DFT results

HISS run on amorphous indium gallium zinc oxide with In:Ga:Zn = 1:3:2 (remark: a learned potential made the glass; larger cells give narrower gaps) finished: calculated bandgap with tail states included = 3.77 eV
HISS run on amorphous oxide of indium and gallium, metal atomic ratio 3:1 (remark: a learned potential made the glass; larger cells give narrower gaps) finished: calculated bandgap with tail states included = 3.22 eV
DD-PBE0 run on amorphous In-Ga-Zn oxide (In:Ga:Zn = 5:1:3) (remark: a learned potential made the glass; larger cells give narrower gaps) finished: calculated bandgap with tail states included = 2.88 eV
HISS run on amorphous oxide of indium and zinc, metal atomic ratio 1:2 (remark: a learned potential made the glass; larger cells give narrower gaps) finished: calculated bandgap with tail states included = 2.94 eV